Calculated properties

According to PBE, Sr [Im-3m] (+1.6% biaxial strain in the (001) plane, other dimensions held) has a DOS near EF (about ±0.2 eV) of 1.211 states/eV per atom.

According to AM05, Ga4AsBi3 [Amm2] has a DOS near EF (about ±0.2 eV) of 0.128 states/eV per atom.

At the rSCAN level, TaSnSe4 (tantalum tin selenide) [P2/m] (using the TaPtSe4 cell parameters) shows a DOS near EF (about ±0.2 eV) of 0.386 states/eV per atom.

At the PBE level, intermetallic Ni4In3Al3 [P2/m] (+1.2% strain applied along the [100] axis) shows a DOS near EF (about ±0.2 eV) of 0.312 states/eV per atom and a σ_uniaxial (tensile > 0) of 2.037 GPa.

According to WC, LiLaGeP2 [Pmmm] has a DOS near EF (about ±0.2 eV) of 0.300 states/eV per atom.

At the LDA level, GeSn2 [I-4m2] (remark: doubtful) shows a DOS near EF (about ±0.2 eV) of 0.039 states/eV per atom.

According to optB86b-vdW, ZrTiNb2N4 [R3m] (+1% biaxial strain in the (0001) plane) has a DOS near EF (about ±0.2 eV) of 0.407 states/eV per atom.

According to LDA, HfTi2NbN4 (hafnium titanium niobium nitride) [P2/m] has a DOS near EF (about ±0.2 eV) of 0.434 states/eV per atom.

According to PBEsol, FeB-type TiSi [Pnma] (+1% uniaxial strain along [010]) has a DOS near EF (about ±0.2 eV) of 0.280 states/eV per atom.

At the PBE level, Ru2Si (ruthenium silicide) [P-62m] (P = 5 GPa) shows a DOS near EF (about ±0.2 eV) of 0.731 states/eV per atom.

At the PBEsol level, intermetallic Fe5Ni3 [C2] (-4.5% strain along [010], no Poisson relaxation) shows a DOS near EF (about ±0.2 eV) of 1.030 states/eV per atom, a spin polarization P close to the Fermi level of -10.64 %, a largest atomic spin magnetic moment of 2.400 μB and a σ_uniaxial (tensile > 0) of -13.99 GPa.

At the PBE+D3(BJ) level, NbSnS4 (niobium tin sulfide) [P2/m] (P = 4 GPa) shows a DOS near EF (about ±0.2 eV) of 0.414 states/eV per atom.

According to PBE, hafnium indium carbide MAX phase [P63/mmc] (+2.4% strain applied along the [1-100] axis) has a DOS near EF (about ±0.2 eV) of 0.251 states/eV per atom, a strain energy Es of 7.796 meV/atom and a σ_uniaxial (tensile > 0) of 5.701 GPa.

At the vdW-DF level, Ga4S3Se3 [P2/m] (remark: doubtful) shows a DOS near EF (about ±0.2 eV) of 0.133 states/eV per atom.

At the PBEsol level, W2Nb2CN3 [Cmmm] shows a DOS near EF (about ±0.2 eV) of 0.510 states/eV per atom.

At the MS2 level, CuSn2ZnO4 (copper tin zinc oxide) [P4mm] (P = 1.5 GPa) shows a DOS near EF (about ±0.2 eV) of 0.204 states/eV per atom.